monoclinic HfPtS4 (P2/m, monoclinic) was studied in PBE+D3(BJ), where its mean S-site bond distance (CN = 3) equals 2.483 Å.
Within PBE+D3(BJ), monoclinic InS (C2/m, monoclinic) is found to have a mean S-site bond distance (CN = 3) of 2.591 Å.